r2SCAN run on amorphous oxide of In and Ga in the atomic ratio 1:2, O atom (bonded to 1 In and 2 Ga; 3.10 Å from the defect) (the lower in coupling of 2 such) at an O vacancy (charge 0; the missing O was bonded to 2 In and 1 Ga; nearest metals Ga at 1.4 Å, In at 2.1 Å, In at 2.5 Å, Ga at 2.9 Å and Ga at 3.3 Å) (remark: such values missed their lab check; a learned potential made the glass) finished: quadrupole coupling C_Q of ¹⁷O = 3.55 MHz, field-gradient asymmetry η = 0.67
r²SCAN+rVV10 run on Si(100)-p(2×2), bare, with buckled dimers, reaction SiH2I2 → SiH2I* + I* (dissociative adsorption), slab area 1.18 nm² per cell (remark: its k-points omit Γ, so the gap may be too wide) finished: calculated gap of the thin slab with its surface states (before the step) = 0.44 eV, calculated gap of the thin slab with its surface states (with the products adsorbed) = 0.70 eV
LAK on r²SCAN geometries run on a-InGaZnO (In:Ga:Zn = 10:1:1), In atom (bonded to 6 O; 3.99 Å from the defect) at interstitial H (charge -1; as H on metal; nearest metals In at 1.9 Å, In at 2.2 Å, Ga at 2.9 Å, Zn at 2.9 Å and In at 3.1 Å) (remark: such values missed their lab check, which had only other elements; a learned potential made the glass; usually not the lowest form at this charge) finished: quadrupole coupling C_Q of ¹¹⁵In = -153 MHz
ωB97M(2) with measured sublimation enthalpies and rev-vdW-DF2's formation energy of the solid run on the reaction Cu(hfac)(cod)(g) + Al(CH3)3(g) + 10 H2(g) → CuAl(s) + cod(g) + CH3CCH(g) + C2H4(g) + 3 CH4(g) + 2 H2O(g) + 6 HF(g), cod: 1,5-cyclooctadiene, hfac: hexafluoroacetylacetonate (remark: the same calculation in ωB97M-V missed its lab check) finished: reaction enthalpy at 298 K = -4.50 eV